First-principles data

CrCu4 [P-1, triclinic]
functional: PET-OMat-S (machine-learned potential)
remark: not the ground state
VRH shear modulus G: 51.98 GPa
E_Hill: 136.3 GPa
highest Gamma-point phonon wavenumber of the calculated cell: 259.5 cm⁻¹
Poisson's ratio (Voigt–Reuss–Hill average): 0.311
speed of sound (longitudinal, polycrystalline): 4.790 km/s
shear sound speed (polycrystalline): 2.507 km/s